1. TiZrVTe6 in Cm, +1.6% biaxial strain in the (001) plane: r2SCAN+rVV10 density of electronic states g(E) within roughly 0.2 eV on either side of the Fermi level 0.360 states/eV per atom, electron spin polarization in an energy window around EF 40.80 %, maximum local spin moment 1.893 Bohr magnetons, strain energy Es 2.916 meV per atom, mean in-plane stress (negative in compression) 1.002 GPa
2. C40 chromium disilicide in P6₂22, #180, -0.5% uniaxial strain along [0001]: HSE theoretical bandgap energy 1.2 eV [observed: unstrained CrSi2 (C40, P6222): band gap = 0.35 eV (thermal gap, resistivity and Hall effect)]